DFT results

| Compound | Space group | Method | Result |
|---|---|---|---|
| antimony trisulfate (Sb2(SO4)3) | #14 | DFT (r2SCAN) | average net Bader charge per Sb atom 2.19 e; average net Bader charge per S atom 4.07 e; average net Bader charge per O atom -1.38 e |
| Co3Pt | #47 | DFT (r2SCAN) | average net Bader charge per Co atom 0.24 e; average net Bader charge per Pt atom -0.73 e |
| Tl2ZrF6 | P42/mnm | DFT (r2SCAN) | average net Bader charge per Tl atom 0.91 e; average net Bader charge per Zr atom 2.87 e; average net Bader charge per F atom -0.78 e |
| ordered SnTe0.75S0.25 | #166 | r²SCAN+rVV10 | average net Bader charge per Sn atom 0.78 e; average net Bader charge per Te atom -0.69 e; average net Bader charge per S atom -1.02 e |
| C28H46Ni | #2 | r²SCAN+rVV10 | average net Bader charge per Ni atom 0.80 e; average net Bader charge per C atom -0.04 e; average net Bader charge per H atom 0.01 e |
| filled skutterudite PrFe4Sb12 | - | DFT (r2SCAN) | average net Bader charge per Pr atom 1.51 e; average net Bader charge per Fe atom -0.04 e; average net Bader charge per Sb atom -0.11 e |
| Sr2CoPdIn4 | #38 | DFT (r2SCAN) | average net Bader charge per Sr atom 1.35 e; average net Bader charge per Co atom -0.52 e; average net Bader charge per Pd atom -1.06 e; average net Bader charge per In atom -0.28 e |
| SrCaLa2In4 | #166 | DFT (r2SCAN) | average net Bader charge per Sr atom 1.27 e; average net Bader charge per Ca atom 1.33 e; average net Bader charge per La atom 1.24 e; average net Bader charge per In atom -1.27 e |
| V2GaN | #166 | DFT (r2SCAN) | average net Bader charge per V atom 1.21 e; average net Bader charge per Ga atom -0.66 e; average net Bader charge per N atom -1.75 e |
| ordered Fe3Ge0.5Si0.5 | #123 | DFT (r2SCAN) | average net Bader charge per Fe atom 0.09 e; average net Bader charge per Ge atom -0.35 e; average net Bader charge per Si atom -0.19 e |
| Zr2BiP | #194 | DFT (r2SCAN) | average net Bader charge per Zr atom 1.55 e; average net Bader charge per Bi atom -1.16 e; average net Bader charge per P atom -1.94 e |
| As3SI7 | #8 | r²SCAN+rVV10 | average net Bader charge per As atom 0.69 e; average net Bader charge per S atom -0.58 e; average net Bader charge per I atom -0.21 e |
| La2Al3 | #43 | DFT (r2SCAN) | average net Bader charge per La atom 1.17 e; average net Bader charge per Al atom -0.78 e |
| CsPdH | #63 | r²SCAN+rVV10 | average net Bader charge per Cs atom 0.72 e; average net Bader charge per Pd atom -0.40 e; average net Bader charge per H atom -0.32 e |
| calcium orthogermanate (Ca2GeO4) | #14 | DFT (r2SCAN) | average net Bader charge per Ca atom 1.61 e; average net Bader charge per Ge atom 2.37 e; average net Bader charge per O atom -1.40 e |
| CaMgBi2 | #129 | r²SCAN+rVV10 | average net Bader charge per Ca atom 1.40 e; average net Bader charge per Mg atom 1.49 e; average net Bader charge per Bi atom -1.45 e |
| K4CuZn3F12 | I4/mmm | r²SCAN+U | average net Bader charge per K atom 0.90 e; average net Bader charge per Cu atom 1.45 e; average net Bader charge per Zn atom 1.52 e; average net Bader charge per F atom -0.80 e |
| Pb8Cd(BO3)6 | #148 | DFT (r2SCAN) | average net Bader charge per Pb atom 1.40 e; average net Bader charge per Cd atom 1.40 e; average net Bader charge per B atom 2.40 e; average net Bader charge per O atom -1.50 e |
| C18H20CuN6O14 | #2 | r²SCAN+rVV10 | average net Bader charge per Cu atom 1.28 e; average net Bader charge per C atom 0.42 e; average net Bader charge per O atom -0.81 e; average net Bader charge per N atom -0.16 e; average net Bader charge per H atom 0.17 e |
| Zr3WFe8 | #160 | DFT (r2SCAN) | average net Bader charge per Zr atom 1.40 e; average net Bader charge per W atom -0.28 e; average net Bader charge per Fe atom -0.49 e |
| Y5PtSb2 | #62 | r²SCAN+rVV10 | average net Bader charge per Y atom 1.45 e; average net Bader charge per Pt atom -3.07 e; average net Bader charge per Sb atom -2.08 e |
| KAgPuTe3 | #63 | r²SCAN+rVV10 | average net Bader charge per K atom 0.81 e; average net Bader charge per Ag atom 0.01 e; average net Bader charge per Pu atom 1.61 e; average net Bader charge per Te atom -0.81 e |
| KLi3Cu4F12 | #12 | r²SCAN+U | average net Bader charge per K atom 0.88 e; average net Bader charge per Li atom 0.93 e; average net Bader charge per Cu atom 1.44 e; average net Bader charge per F atom -0.78 e |
| MgCu9In2 | #166 | DFT (r2SCAN) | average net Bader charge per Mg atom 1.61 e; average net Bader charge per Cu atom -0.26 e; average net Bader charge per In atom 0.37 e |